Calculated properties

α-cristobalite SiO2(101) with a single-silanol density of 4.9 nm⁻², band of the O-H stretch of hydrogen-bonded OH bonded to Hf and Si (one mode per cell) at the reacting site before the step O-HfCl3* + HCOOH → O-HfCl2(O2CH)* + HCl (earlier: HfCl4 binds at O-H and loses Cl as HCl), lateral cell size 1.6 nm² / GGA-PBEsol (remark: not checked against measurements; rough, from few k-points) / integrated IR absorption intensity per cell, summed over both in-plane polarisations 870 km/mol